gas-phase ion-pair formation e⁻ + GeH2(thf) → GeH(thf)⁺ + H⁻ + e⁻, thf: tetrahydrofuran by r2SCAN-D4//ωB97X-D3(BJ) (remark: not checked against measurements) => thermochemical threshold energy at 0 K 8.19 eV
product complex for the gas-phase silylation reaction Pt(CH2CHCH2)2 + SiH4 → Pt(CH2CHCH2)(SiH3) + CH3CHCH2, calculated as a singlet by ωB97X-D3(BJ) => Pt-C distance (bond that the reaction breaks) 2.13 Å, Pt-C Mayer bond order (bond that the reaction breaks) 1.20, H-Si distance (bond that the reaction breaks) 2.91 Å, H-Si Mayer bond order (bond that the reaction breaks) 0.00, Pt-Si distance (bond that the reaction forms) 2.35 Å, Pt-Si Mayer bond order (bond that the reaction forms) 0.89
gaseous GaBr2(PMe3), name: dibromo(trimethylphosphine)gallium by ωB97M-V//ωB97X-D3(BJ) (remark: not checked against measurements) => adiabatic electron affinity 2.39 eV
the gas-phase dissociation MoCpF2 → MoCpF + F by B2GP-PLYP-D3(BJ)//ωB97X-D3(BJ) (remark: not checked against measurements; a ground state's spin is unsure) => bond dissociation energy at 0 K 4.69 eV
the first transition state in the aqueous cleavage of the Si-N bond of Si(NHSiH3)(OH)2-NHSiH3 (a cluster model of silicon nitride) by F⁻, 3 further explicit waters, etchant at 1 mol/L, associative path; at this point: Si-F forms by ωB97M-V/SMD//B3LYP-D4 => Si-N Wiberg bond order (bond to the leaving group) 0.76, intrinsic atomic orbital charge on the central Si 1.82 e, intrinsic atomic orbital charge on the leaving N -1.19 e, Si-F Wiberg bond order (forming bond) 0.16
diamond cubic silicon, substitutional copper, μ_tot(q = -1) = 0 μB, μ_tot(q = -2) = 1 μB by r2SCAN (remark: the spin is unsure; this method missed its lab check) => transition level above valence band (-1/-2) 0.75 eV, transition level below conduction band (-1/-2) 0.02 eV [experiment: Si (Fd-3m): defect level below the conduction band = 0.16 eV (for Cu, double acceptor, substitutional), defect level below the conduction band = 0.167 eV (for Cu, substitutional, double acceptor, -/2- transition, thermal activation energy, DLTS)]
GaI2 + H channel of gas-phase GaHI2 dissociation by CCSD(T)//ωB97X-D3(BJ) (remark: not checked against measurements) => bond dissociation energy at 0 K 3.08 eV
α-aluminum fluoride in R-3c, sulfur substitutional on fluorine by DD-RSH-CAM (remark: this charge state isn't settled) => distance from the S atom to its nearest neighbour, F (charge +5) 1.46 Å, displacement of the S atom from the lattice site (charge +5) 0.86 Å, distance from the S atom to its nearest neighbour, F (charge +4) 1.48 Å, displacement of the S atom from the lattice site (charge +4) 1.40 Å, distance from the S atom to its nearest neighbour, F (charge +2) 1.64 Å, displacement of the S atom from the lattice site (charge +2) 1.44 Å